Simulation summary

Calculations on polar orthorhombic (Pca21) HfO2 with Sc on 6.25% of the cation sites and Nb on 6.25% of the cation sites (stress-free, one quasi-random Hf28Sc2Nb2O64 cell, uniform polarization reversal with oxygen crossing the cation planes, through Pbcm) with HSE06 on r2SCAN+rVV10 geometries yield a calculated E_gap (at the transition state) of 4.73 eV.
Calculations on an O atom (bonded to 2 In and 2 Zn at 1.94 to 2.21 Å) in amorphous multicomponent oxide with In, Ga and Zn cations in a mole ratio of 2:1:2 (defect-free quenched configuration #4) with r2SCAN with semicore states (remark: such values missed their lab check; a learned potential made the glass; the sign means little, as η is near 1) yield a nuclear quadrupole coupling constant C_Q of ¹⁷O of 2.29 MHz.